First-principles data

| Formula | Symmetry | Theory | Poisson's ratio (Voigt–Reuss–Hill average) | Longitudinal acoustic velocity (polycrystalline average) [km/s] | Isotropic aggregate V_S [km/s] | Debye characteristic temperature from elastic data [K] |
|---|---|---|---|---|---|---|
| TaPd12 | Im-3 | PBEsol | 0.380 | 4.557 | 2.004 | 271.6 |
| Sr2CuSb | Fm-3m | PBEsol | 0.243 | 3.678 | 2.144 | 231.4 |